Computed values

crystal	symmetry	method	index of refraction	linear birefringence
NaGdFe2Ti4O12	No. 105	HSE06, on the structure from r2SCAN+U, of the electrons alone, at long wavelengths	2.321	0.073
Mg3CdZn4Si6As12S2	No. 1	r2SCANh, of the electrons alone, at long wavelengths	2.914	0.053
double perovskite La2NiTiO6	-	HSE06, on the structure from r2SCAN+U, of the electrons alone, at long wavelengths	2.242	0.073
Sr2BC3O5N3	No. 146	HSE06, of the electrons alone, at long wavelengths	1.675	0.242
Mg2Hf3O8	P4332	r2SCAN0, of the electrons alone, at long wavelengths	1.807	0.000
Cr4Ti5GeO18	No. 1	HSEsol, of the electrons alone, at long wavelengths	2.296	0.148
LiTiNbO5	I4/m	r2SCAN, of the electrons alone, at long wavelengths	2.181	0.101
Na5Cu3Ti4O12	No. 12	r2SCANh, of the electrons alone, at long wavelengths	2.183	0.286